Computed values

compound & case & theory & remark & isotropic HFCC (139La) of the atom with the largest spin population, charge state +1 [MHz] \\
\hline
single oxygen vacancy flanked by 2 N that substitute for 2 O, near the interface of amorphous La2O3 on amorphous SiO2 & 1.8 Å into the amorphous La2O3 from interface 1 & hybrid DFT (HSE06) & one site in one model; involves a charge at which two N have bonded as N2 or its anion; the defect moves or rebonds away from this site; this method missed its lab check & 340.0 \\